{"compound": "Na5SiP3", "space_group": "P21/c", "method": "HSE06", "calculated least direct gap [eV]": 2.09}
{"compound": "monoclinic Lu2NiRhO6", "space_group": "P21/c", "method": "HSE06", "calculated least direct gap [eV]": 1.50, "density [g/cm³]": 9.24}